Calculated properties

| Formula | Symmetry | Case | Method | Remark | Result | experiment |
|---|---|---|---|---|---|---|
| ZrPtSSe3 | Cm | - | M06 | - | calculated band gap 2.00 eV | - |
| Ga4TeSeS2 | - | 2D sheet, +1.5% uniaxial strain along the shortest lattice vector | MS2 | doubtful | electron affinity 3.98 eV | - |
| C5H7N11O6 | P-1, #2 | under 1 GPa | r2SCAN+D3(BJ) | without LO-TO splitting | top optical phonon 3518 cm⁻¹ | - |
| Gd4PtHg2Ga | Pmmm, #47 | - | HISS | - | net moment 3.65 μB per atom | - |
| SnPtS4 | Imma, #74 | - | HSE06 | - | calculated band gap 1.64 eV | - |
| PoBiBr | P3m1, #156 | - | HSE06+D3 | - | calculated band gap 1.24 eV | - |
| Cu2AuGaSe4 | I-42m, #121 | biaxially strained by -2% in the (100) plane | PBEsol | doubtful: the average over energy may be far from the value at the Fermi level itself, and can even change the other way | density of states within about 0.2 eV of the Fermi level 0.570 states/eV per atom | - |
| Ca2VO4 | Pbam, #55 | AFM, alternating (010) planes | PBEsol | - | net moment 0.00 μB per atom | - |
| Rb2SBr4 | I4/mmm, #139 | sheared by +3% between the [100] and [001] axes | PBEsol+D3 | - | hole mass (harmonic mean over directions) 4.401 m_e; energy relative to the unstrained cell 0.716 meV/atom; shear stress 0.224 GPa | - |
| AuAl8 | I4/mmm, #139 | - | HSE06 | - | calculated band gap 0.00 eV | - |
| AgSbS16F6 | C2/c, #15 | under 2 GPa | PET-OMAD-S+D3(BJ) (machine-learned potential) | without LO-TO splitting | top optical phonon 624 cm⁻¹ | - |
| potassium metaniobate (KNbO3) | Pm-3m, #221 | uniaxial [001] strain of +3% | AM05 | - | onset of strong absorption (10 per μm) 2.115 eV; reflectance at 589 nm 31.07 %; refractive index at 589 nm 3.456; extinction coefficient at 589 nm 0.445; refractive index at 193 nm 1.729; extinction coefficient at 193 nm 0.694 | unstrained KNbO3 (Amm2): refractive index = 2.33 (at 633 nm) |
| Cu2B2S3Se | P1, #1 | C2 configuration, 50% heteroatomic pairs | HSE03 | - | calculated band gap 2.36 eV | - |
| Ca2MnO3 | Immm, #71 | - | PBE0 | - | onset of strong absorption (10 per μm) 6.809 eV; reflectance at 589 nm 9.845 %; refractive index at 589 nm 1.915; extinction coefficient at 589 nm 0.000; refractive index at 193 nm 2.325; extinction coefficient at 193 nm 0.065 | - |
| HfZrS3Se | Pm, #6 | - | HSE06+D3(BJ) | - | energy of formation -1.77 eV per atom | - |
| In4GaSb5 | R-3m | at 3 GPa | LDA | - | density of states within about 0.2 eV of the Fermi level 0.562 states/eV per atom | - |